First-principles data

crystal  space group  method  remark  energy of mixing from Rb2HfCl6 and Rb2HfI6 in the Fm-3m structure [meV/atom]
HfRb2I3Cl3  Fmm2, no. 42  r²SCAN+D3(BJ)-ATM  doubtful: it includes the strain energy of another functional's geometry  17.49